Calculated properties

Ac2ZnPb (Fm-3m) | DFT (LDA) | ΔHf: -0.4 eV atom⁻¹
NbMoCSi (P3m1), 57% unlike-species pairs, P3m1 ordering | DFT-PBEsol | ΔHf: -0.3 eV atom⁻¹
1T-titanium(IV) telluride (P-3m1) | rev-vdW-DF2 | ΔHf: -0.7 eV atom⁻¹ [lab value: formation enthalpy -50.9 kcal/mol]
Ag3Cu3SnP (Pmm2) | DFT-PBEsol | ΔHf: 0.1 eV atom⁻¹
WB2 (R-3m) | DFT (LDA) (remark: doubtful: it includes the strain energy of another functional's geometry) | ΔHf: -0.4 eV atom⁻¹
LuO2 (P4/nmm) | DFT-r2SCAN | ΔHf: -2.9 eV atom⁻¹
Pb3SiS8 (R-3m) | DFT-PBE (remark: doubtful: it includes the strain energy of another functional's geometry) | ΔHf: -0.1 eV atom⁻¹
ordered Al0.5In0.5 (Pm-3m) | PET-OMat-S (machine-learned potential) | ΔHf: 0.2 eV atom⁻¹
AlNbC2 (P3m1) | PET-OMat-S (machine-learned potential) | ΔHf: 0.1 eV atom⁻¹
CuC2N2S2, nanosheet | DFT (LDA) | ΔHf: 0.2 eV atom⁻¹
IrNiSi (F-43m) | SCAN (remark: doubtful: it includes the strain energy of another functional's geometry) | ΔHf: 0.0 eV atom⁻¹
Ge7Si5 (P3m1) | DFT (LDA) (remark: doubtful: it includes the strain energy of another functional's geometry) | ΔHf: 0.0 eV atom⁻¹
Li3CuB4C4 (P2/m) | DFT-PBE | ΔHf: -0.3 eV atom⁻¹
TaMoSe4 (P-6m2) | DFT (LDA) (remark: doubtful: it includes the strain energy of another functional's geometry) | ΔHf: -0.8 eV atom⁻¹
SrAl2B2O7 (R32) | DFT-r2SCAN | ΔHf: -3.1 eV atom⁻¹
TmLaMn2Ag4 (Cmcm) | DFT-PBE | ΔHf: 0.0 eV atom⁻¹
Os3NiSb3As5 (Pm) | PET-OMat-S (machine-learned potential) | ΔHf: -0.1 eV atom⁻¹
PbZnSeTe (R3m) | DFT-PBE | ΔHf: -0.4 eV atom⁻¹
Pd2Ni2SiGe3 (Pm) | PET-OMat-S (machine-learned potential) | ΔHf: -0.4 eV atom⁻¹
LaAlO3 (lanthanum aluminium oxide) (I4/mcm) | vdW-DF | ΔHf: -3.5 eV atom⁻¹ [lab value: La2Al2O6 (R-3c): formation enthalpy -3588 kJ/mol (298 K)]
AuPdGa2 (Fm-3m) | MS2 (remark: doubtful: it includes the strain energy of another functional's geometry) | ΔHf: -0.4 eV atom⁻¹
InSc5N6 (Cm) | DFT-PBEsol | ΔHf: -1.6 eV atom⁻¹
MoCo3GeSi3 (R3) | MACE-MPA-0 (machine-learned potential) | ΔHf: -0.4 eV atom⁻¹
LuScO3 (lutetium scandium oxide) (I4/mcm) | DFT-PBEsol (remark: doubtful: it includes the strain energy of another functional's geometry) | ΔHf: -3.5 eV atom⁻¹